Simulation summary

FeCrIrO<sub>6</sub> [P-31c], 193Ir Mössbauer spectrum by r²SCAN => Ir isomer shift relative to Ir metal 0.37 mm/s
Ca<sub>2</sub>IrPd<sub>3</sub>Sb<sub>4</sub> [P-4m2], 193Ir Mössbauer spectrum by r²SCAN => Ir isomer shift relative to Ir metal -0.80 mm/s
Mn<sub>2</sub>Co<sub>2</sub>Ir<sub>2</sub>AlSi [P-4m2], 193Ir Mössbauer spectrum by r²SCAN => Ir isomer shift relative to Ir metal 0.43 mm/s
La2Ir2Si2C [C2/m], 193Ir Mössbauer spectrum by r²SCAN => Ir isomer shift relative to Ir metal 0.66 mm/s
Ta<sub>4</sub>Ir [I4/m], 193Ir Mössbauer spectrum by r²SCAN => Ir isomer shift relative to Ir metal 1.30 mm/s
Ti4Ir2Pd3 [C2/m], 193Ir Mössbauer spectrum by r²SCAN => Ir isomer shift relative to Ir metal 1.64 mm/s
FeNi2Ir [P4/mmm], 193Ir Mössbauer spectrum by r²SCAN => Ir isomer shift relative to Ir metal 0.66 mm/s
Sc<sub>2</sub>IrIn [P4/mmm], 193Ir Mössbauer spectrum by r²SCAN => Ir isomer shift relative to Ir metal 1.42 mm/s
Mg<sub>6</sub>IrAu<sub>5</sub> [Cmmm], 193Ir Mössbauer spectrum by r²SCAN => Ir isomer shift relative to Ir metal -0.14 mm/s
CsPaIrO6 [Imma], 193Ir Mössbauer spectrum by r²SCAN => Ir isomer shift relative to Ir metal 0.84 mm/s
CoPtIrO6 [P-31c], 193Ir Mössbauer spectrum by r²SCAN => Ir isomer shift relative to Ir metal 0.41 mm/s
Rh<sub>2</sub>IrAl<sub>8</sub> [Cm], 193Ir Mössbauer spectrum by r²SCAN => Ir isomer shift relative to Ir metal 0.37 mm/s
KRuIrO<sub>6</sub> [P312], 193Ir Mössbauer spectrum by r²SCAN => Ir isomer shift relative to Ir metal 0.66 mm/s
Zr<sub>6</sub>IrSn [Pm-3], 193Ir Mössbauer spectrum by r²SCAN => Ir isomer shift relative to Ir metal 1.10 mm/s, Ir quadrupole splitting 0.00 mm/s
IrB [P-6m2], 193Ir Mössbauer spectrum by r²SCAN => Ir isomer shift relative to Ir metal -0.12 mm/s
Y7IrBr12 [R-3], 193Ir Mössbauer spectrum by r2SCAN+rVV10 => Ir isomer shift relative to Ir metal 3.53 mm/s
IrCu<sub>5</sub>Zn<sub>6</sub> [Cmmm], 193Ir Mössbauer spectrum by r²SCAN => Ir isomer shift relative to Ir metal -0.55 mm/s
Zr<sub>6</sub>IrZn [R-3], 193Ir Mössbauer spectrum by r²SCAN => Ir isomer shift relative to Ir metal 1.70 mm/s
Zr5Ir3 [P63/mcm], 193Ir Mössbauer spectrum by r²SCAN => Ir isomer shift relative to Ir metal 2.13 mm/s
tantalum iridium tetratelluride [Cm], 193Ir Mössbauer spectrum by r2SCAN+rVV10 => Ir isomer shift relative to Ir metal -0.71 mm/s
Ba<sub>3</sub>HfIr<sub>2</sub>O<sub>9</sub> [P6<sub>3</sub>/mmc], 193Ir Mössbauer spectrum by r²SCAN => Ir isomer shift relative to Ir metal -0.93 mm/s
BaIrAl<sub>2</sub> [Cmcm], 193Ir Mössbauer spectrum by r²SCAN => Ir isomer shift relative to Ir metal 1.19 mm/s
La2IrSn3 [Cm], 193Ir Mössbauer spectrum by r²SCAN => Ir isomer shift relative to Ir metal -0.03 mm/s
BaIr<sub>4</sub>In<sub>6</sub> [I-42m], 193Ir Mössbauer spectrum by r²SCAN => Ir isomer shift relative to Ir metal -0.51 mm/s